Simulation summary

monolayer GeSe/Ta(110)
functional: r2SCAN+rVV10
remark: the sheet didn't stay whole
unrelaxed interfacial cleavage energy: 4.616 J/m^2
vertical separation d_z at the interface: 2.048 Å
contact work function: 4.963 eV
E_vac(with sheet) − E_vac(without sheet): 0.291 eV